According to detailed balance with unit sticking on optB88-vdW//rev-vdW-DF2, CH3NCH2 on Al-terminated Ni2Al3(10-11) (remark: the same calculation in rev-vdW-DF2 missed its lab check on binding energies) has a log10 of the desorption rate constant in s⁻¹ at 200 °C of -9.0, a log10 of the desorption rate constant in s⁻¹ at 300 °C of -4.3 and a log10 of the desorption rate constant in s⁻¹ at 400 °C of -1.0.